Computed values

amorphous In-Ga-Zn oxide (In:Ga:Zn = 2:1:2), In atom (with a share of the trapped electrons; neighbours O at 2.16, 2.18, 2.35, 2.46 and 2.47 Å; nearest metal In at 2.81 Å; 4.37 Å from the defect) at interstitial H (charge -1; as a hydroxyl; nearest metals Ga at 2.3 Å, In at 2.4 Å, Zn at 2.7 Å, In at 2.7 Å and Zn at 2.8 Å) by LAK ΔSCF on r2SCAN geometries (remark: not checked against measurements; a learned potential made the glass; it may ionize in a larger cell; metals trap two of the electrons, and in HSE06 such forms are almost never as stable as charge +1; without the cell's charged background, about 0.2 eV higher per unit of positive charge) -> core-level In 3d binding-energy shift (relative to its element's mean in the defect-free film) -0.62 eV
Ir(111) with one Ir atom 4.4 Å below the surface replaced by O, O moves off-site on relaxation by RPBE on rescaled rev-vdW-DF2 geometries (remark: the same calculation in rev-vdW-DF2 missed its lab check on pure metals) -> substitution energy (O taken from gaseous H2O minus H2, Ir returned to solid Ir) 4.43 eV
the gas-phase dissociative electron attachment e⁻ + nBuSH → CH3CH2CH2CHSH + H⁻, parent molecule: 1-butanethiol by r2SCAN-D4//ωB97X-D3(BJ) (remark: not checked against measurements) -> thermochemical threshold energy at 0 K 3.04 eV
TiSi (titanium monosilicide) [Pnma], silicon antisite on the titanium site by r2SCAN meta-GGA -> relaxation volume (96-site supercell) 2.3 Å³, Bader charge of the antisite Si atom -0.11 e